Within transition-state theory on r²SCAN+rVV10, one He atom in Al3O3N glass (closest guest–host pair He···O at 1.87 Å, in one cell's bottleneck, bounded by a ring of 4 Al, 1 N and 3 O and centred 0.97 Å from the nearest atom of the glass without the guest) (remark: not checked against measurements; a learned potential made the glass; bonds of the glass change; uncertain by an order of magnitude or more; a real film may be far more permeable) is found to have a log10 of the permeability in mol/(m s Pa) (that cell's, dilute gas, 25 °C) of -51.4, a log10 of the permeability in mol/(m s Pa) (that cell's, dilute gas, 200 °C) of -37.3 and a log10 of the permeability in mol/(m s Pa) (that cell's, dilute gas, 400 °C) of -30.2.
Within ωB97M-V/SMD//B3LYP-D4 with no outer waters, [Si(C2H3O2)(OH)3] dissolved in water (tetrahedral, singlet, ligand bound by 1 carboxyl O; ligand, in any protonation state: acetate) is found to have an intrinsic atomic orbital charge on Si of 1.97 e, an intrinsic atomic orbital charge on the acetate ligand of -0.54 e, a mean intrinsic atomic orbital charge per hydroxide ligand of -0.48 e and an intrinsic atomic orbital charge on the most positive H of 0.433 e.
gaseous HfMe(OMe) (name: methoxo(methyl)hafnium) was studied in B2GP-PLYP-D3(BJ)//ωB97X-D3(BJ) (remark: not checked against measurements), where its vertical ionization energy equals 6.48 eV, its adiabatic ionization energy equals 6.13 eV, its vertical electron affinity equals 0.15 eV, its adiabatic electron affinity equals 0.26 eV and its anion vertical detachment energy equals 0.33 eV.
the gas-phase ion-pair formation e⁻ + ZnEt(iBu) → Zn(iBu)⁺ + C2H5⁻ + e⁻ was studied in r²SCAN-D4//ωB97X-D3(BJ) (remark: not checked against measurements), where its thermochemical threshold energy at 0 K equals 9.85 eV.
GaN (P63mc) with O on 2.08% of the N sites (9.2×10²⁰ cm⁻³) (periodic array of neutral dopants, at the undoped r2SCAN lattice, no spin-orbit coupling) was studied in HSE06 on r²SCAN geometries (remark: not checked against measurements), where its Fermi level above the conduction band edge (undoped host with as many electrons in jellium) equals 1.187 eV.
the gas-phase reaction TaCl → Ta + Cl was studied in ωB97M-V//PBE0-D3(BJ) (remark: spin-orbit coupling is treated only roughly; a ground state's spin is unsure; the program warned about an electronic state), where its bond dissociation enthalpy at 298 K equals 403.1 kJ/mol, its Gibbs energy of reaction at 298 K and 1 bar equals 375 kJ/mol, its Gibbs energy of reaction at 500 K and 1 bar equals 356 kJ/mol and its Gibbs energy of reaction at 700 K and 1 bar equals 336 kJ/mol.
an isolated pair of neutral Ru and Ag atoms (lowest electronic state found, head-on collision, by centre-of-mass energy) was studied in scalar-relativistic Hartree-Fock (remark: not checked against measurements), where its distance of closest approach (at 1000 eV) equals 0.698 Å and its distance of closest approach (at 3000 eV) equals 0.4987 Å.
Al4Ni3 (space group Ia-3d, no. 230) was studied in RPBE//rev-vdW-DF2, where its energy of formation equals -0.61 eV/atom.
Within DFT (PBEsol), polar orthorhombic (Pca21) Hf0.5Zr0.5O2 with In on 3.12% of the cation sites and Ta on 3.12% of the cation sites (stress-free, one quasi-random Hf15Zr15InTaO64 cell, uniform polarization reversal with the polar and spacer layers swapping roles) (remark: not checked against measurements) is found to have an energy of the reversed state relative to the start, with the dopants left in place of -0.5 meV per formula unit and a spontaneous polarization (half the charge switched along c) of 54.2 μC/cm².
Within HISS, a carbon interstitial (C(i)) in monoclinic hafnium oxide (M_tot = 0 μ_B at q = 0, M_tot = 1 μ_B at q = -1, metastable state at q = -1) (remark: one charge is never the lowest (negative U); this method missed its lab check) is found to have a transition level above valence band (0/-1) of 5.03 eV and a transition level below conduction band (0/-1) of 1.55 eV.
Within HSE06 hybrid DFT, a Si dangling bond back-bonded to three Si atoms near the Al2O3/Si(001) interface (0.5 Å into the Si from interface 2, the lower (001) face of Si against Al2O3, total charge 0, reaction: Si-H → bare Si + H in a nearby bond) (remark: one path at one site in one model; this method missed its lab check) is found to have a forward barrier of 2.44 eV, a reverse barrier of 0.74 eV and a reaction energy (final less initial state) of 1.70 eV.
the reaction 3 Al(CH3)3(g) + NiCl2(g) → NiAl(s) + 2 Al(CH3)2Cl(g) + 5 CH3(g) was studied in rev-vdW-DF2 (remark: this method missed its lab check, putting depositions too far uphill), where its electronic reaction energy equals 3.82 eV, its reaction free energy with each gas at 1 bar (200 °C) equals 1.63 eV, its reaction free energy with each gas at 1 bar (300 °C) equals 1.25 eV and its reaction free energy with each gas at 1 bar (400 °C) equals 0.88 eV.
Within r2SCAN meta-GGA, an O atom (bonded to 2 In and 1 Zn; 2.87 Å from the defect) at an O vacancy holding two H (charge 0; as two H on metals; the missing O was bonded to 3 In and 1 Zn; nearest metals In at 2.0 Å, In at 2.2 Å, In at 2.3 Å, Zn at 3.1 Å and Ga at 3.6 Å) in amorphous oxide with a metal composition of In:Ga:Zn = 2:1:1 (remark: not checked against measurements; a learned potential made the glass; with the core hole its sign may differ) is found to have an initial-state O 1s binding-energy shift (relative to its element's mean in the defect-free film) of -0.61 eV and an initial-state O 1s binding-energy shift (relative to the same atom without the defect) of 0.11 eV.
an extra carbon atom in an interstitial position near the SiO2/SiC(11-20) boundary (4H polytype) (at a depth of 2.2 Å in amorphous SiO2 from interface 1, first shell of 1 O + 1 Si for defect charge +2 and 1 O + 2 Si for -2) was studied in TASK (remark: one site in one model; one charge is only metastable; includes a wider rearrangement of the stack; the same calculation in HSE06 missed its lab check), where its transition level above valence band of 4H-SiC (0/-1) equals 3.62 eV.
Within DFT (PBEsol), Pbcn-phase HfO2 with Ce substituting 6.25% of the cations (in-plane lattice fixed to the polar phase's (001) plane at -1% biaxial strain, most stable orientation of this phase, one Hf30Ce2O64 special quasirandom structure) (remark: not checked against measurements) is found to have a shortest edge of the pseudocubic cell of 4.995 Å, a middle edge of the pseudocubic cell of 5.195 Å and a longest edge of the pseudocubic cell of 5.672 Å.
Within LDA on r²SCAN+rVV10 geometries, a 180° ferroelectric domain wall lying in the (31-40) plane of wurtzite CdS (at -3% biaxial strain transverse to the polar axis, IDB* domain wall, kink-to-kink distance 3½ cells, step carried by the kinks already present) (remark: not checked against measurements) is found to have a wall energy of 168.3 mJ/m² and a barrier for the whole wall to move one step of 73.0 mJ/m².
Within r²SCAN+rVV10, La–Al co-doped polar o-phase ZrO2 (Pca2_1) with La on 3.12% and Al on 3.12% of cation sites, compensated by vacancies on 1.56% of O sites (fully relaxed, one Zr30LaAlO63 SQS, uniform shift-across (SA) switching path through Pbcm, O passing through the cation planes) (remark: this method missed its lab check; real films switch at far lower fields) is found to have an intrinsic coercive field from the path's steepest slope (forward) of 15.4 MV/cm and an intrinsic coercive field from the path's steepest slope (backward) of 12.6 MV/cm.
RuCp2 adsorbed on Ru(10-15) was studied in r²SCAN+rVV10//rev-vdW-DF2 (remark: the same calculation in rev-vdW-DF2 missed its lab check; some starts fell apart, so it may be short-lived), where its adsorption energy (negative if bound) equals -3.81 eV and its formation energy (against Ru(s), CH4(g) and H2(g)) equals 9.55 eV.
As on O's site in MgO (space group Fm-3m) was studied in DD-RSH-CAM, where its distance from the As atom to its nearest neighbour, O (charge +5) equals 1.72 Å, its displacement of the As atom from the lattice site (charge +5) equals 1.46 Å, its distance from the As atom to its nearest neighbour, O (charge +3) equals 1.81 Å, its displacement of the As atom from the lattice site (charge +3) equals 1.47 Å, its distance from the As atom to its nearest neighbour, Mg (charge +1) equals 2.38 Å and its displacement of the As atom from the lattice site (charge +1) equals 0.00 Å.
P at the Ir Σ11 (113) symmetric tilt GB with [1-10] tilt axis (fcc) (on the most open Ir site of the GB, 1 solute/0.86 nm²) was studied in r2SCAN meta-GGA (remark: this method missed its lab check), where its segregation energy from a substitutional site in bulk Ir (negative if bound) equals -0.30 eV.
Within r²SCAN ΔSCF on r²SCAN+rVV10 geometries, a C atom (in C10H14IrO4; bonded to H and 2 C; one of 2 alike) of the adsorbed product of the step N-H* + Ir(acac)3 → N-Ir(acac)2* + Hacac on β-Si3N4(0001) with 6.0 NH2 and 6.0 NH per nm² (coverage 0.67 per nm²) (remark: its lab check passed, but had no case like this; the product may have lower forms; less sure, as electrons probably drifted into a level that the hole pulls down) is found to have a core-level C 1s binding energy (from the vacuum level of the adsorbate-free surface, calibrated to one measured line) of 288.51 eV.
Within DFT (PBEsol), AlB2-type Ga2Ba (r2SCAN-relaxed structure) is found to have a ballistic conductance per area (across the (0001) plane) of 0.172 ×10¹⁵ S/m², a ballistic conductance per area (across the (10-10) plane) of 0.336 ×10¹⁵ S/m², a ballistic conductance per area (across the (11-20) plane) of 0.339 ×10¹⁵ S/m² and a ballistic conductance per area (across the (10-11) plane) of 0.301 ×10¹⁵ S/m².
the second transition state in the aqueous cleavage of the Ge-Si bond of Ge(SiH3)(OH)2-SiH3 (a cluster model of SiGe) by F⁻ (4 further explicit waters, etchant at 1 mol/L, associative path; at this point: Ge-Si breaks) was studied in B3LYP-D4/C-PCM, where its Ge-Si distance (bond to the leaving group) equals 3.545 Å and its magnitude of the imaginary frequency equals 66 cm-1.
Within DD-r²SCAN, P on Si's site in α-quartz SiO2 (space group P3221) (net spin 1 μB at charge 0 and 0 μB at charge -1, in a metastable form at charge -1) (remark: one charge is never the lowest (negative U); such values missed their lab check) is found to have a vertical emission energy if radiative (electron capture at charge 0) of 0.69 eV, a vertical photoionization energy (electron release from charge -1) of 5.08 eV, a vertical emission energy if radiative (hole capture at charge -1) of 5.50 eV and a vertical photoionization energy (hole release from charge 0) of 9.89 eV.
Within RPBE on rescaled r²SCAN geometries, a freestanding [001]-oriented nanowire, 0.96 nm in diameter, of copper dialuminide (CuAl2) (space group I4/mcm, no. 140) (24 atoms per unit cell, composition Al16Cu8, T = 300 K, transport along the wire axis) (remark: not checked against measurements; partly reconstructed from the ideal cut; very sensitive to the Fermi level) is found to have a ballistic conductance (Fermi level shifted by -0.2 eV) of 4.16 G₀, a ballistic conductance (Fermi level shifted by -0.1 eV) of 5.25 G₀, a ballistic conductance (Fermi level shifted by +0.1 eV) of 2.03 G₀ and a ballistic conductance (Fermi level shifted by +0.2 eV) of 2.81 G₀.
Within LAK on r²SCAN geometries, an O atom (bonded to 2 Ga and 1 Zn; 3.11 Å from the defect) at interstitial H (charge -1; as a hydroxyl; nearest metals Ga at 2.4 Å, Zn at 2.5 Å, Ga at 2.5 Å, Zn at 2.7 Å and Zn at 2.8 Å) in a-InGaZnO4 (cooling rate 3 K/ps) (remark: such values missed their lab check; a learned potential made the glass; it may ionize in a larger cell; metals trap two of the electrons, and in HSE06 such forms are almost never as stable as charge +1; includes a lasting rearrangement of the glass) is found to have a quadrupole coupling C_Q of ¹⁷O of 4.69 MHz.
An ordered monolayer of the alkene C8H7F9 (Si-H* + R-CH=CH2 → Si-CH2CH2R*, R = 1H,1H,2H,2H-perfluorohexyl) on Si(100)-(2×1), with one H on each dimer atom (2.26 molecules per nm², 2 per cell) was studied in BEEF-vdW on rev-vdW-DF2 geometries (remark: this kind of calculation missed its lab check; such changes were mostly too negative), where its change in work function on coating (the step in the vacuum level, with no band bending) equals 0.44 eV.
MgZn2-type Na2Cs (r2SCAN-relaxed structure) was studied in r2SCAN meta-GGA, where its mean Fermi velocity equals 5.62 ×10⁵ m/s.
the reaction Rh(C2H4)2(acac)(g) + 23/2 O3(g) → Rh(s) + 2 C2H4(g) + 5 CO2(g) + 23/2 O2(g) + 7/2 H2O(g) (acac: acetylacetonate) was studied in ωB97M-V with measured sublimation enthalpies (remark: this method missed its lab check), where its reaction enthalpy at 298 K equals -46.93 eV.
Within RPBE, carbon at the coincidence-lattice interface between the (111) face of Rh and the (001) face of TiN (Γ = 1/1.00 atoms/nm², 16:11 interface supercell, twisted by 4.3°, TiN lattice strained 2.4% and -0.8%) (remark: not checked against measurements; an idealized interface, with no sites tried inside the TiN) is found to have a segregation energy from an interstitial site in bulk Rh (negative if bound) (most stable site) of -0.54 eV.
the aqueous cleavage of the Si-Si bond of Si(OH)-Si across the dimer of a nine-atom cage cut from Si(100) and capped with H (a cluster model of silicon) by F⁻ (associative attack at 1 molar etchant, with 3 more water molecules included explicitly) was studied in ωB97M-V/C-PCM//B3LYP-D4 (remark: this method missed its lab check), where its Gibbs energy of the reactant complex relative to the separated reactants (25 °C) equals 20.1 kJ/mol, its Gibbs energy of the first transition state relative to the separated reactants (Si-F forms, 25 °C) equals 69.4 kJ/mol, its Gibbs energy of the first intermediate relative to the separated reactants (adduct, 25 °C) equals 20.9 kJ/mol, its Gibbs energy of the second transition state relative to the separated reactants (Si-Si breaks, 25 °C) equals 23.7 kJ/mol, its Gibbs energy of the second intermediate relative to the separated reactants (with the bond broken and a new group on the center, 25 °C) equals 8.8 kJ/mol and its Gibbs energy of the third transition state relative to the separated reactants (H transfer, 25 °C) equals 25.8 kJ/mol.
Within HSE06 hybrid DFT, wz-ZnO:Li,B with 16.7% Li and 16.7% B as percentages of all cation sites (no applied stress, one SQS realization with cell contents Zn32Li8B8O48) (remark: not checked against measurements) is found to have an electromechanical coupling kt² of 8.0 %.